Computed values

Sr₂CePaO₆ (P2₁/c) by r2SCAN => depth of the opposite-spin VBM below the overall VBM 3.53 eV, CBM offset between the two spin channels 0.01 eV
HfZnGaAl (Pmmm) by r2SCAN => spectral reflectance R(λ) at 450 nm 55 %, spectral reflectance R(λ) at 550 nm 54 %, spectral reflectance R(λ) at 633 nm 49 %, spectral reflectance R(λ) at 650 nm 48 %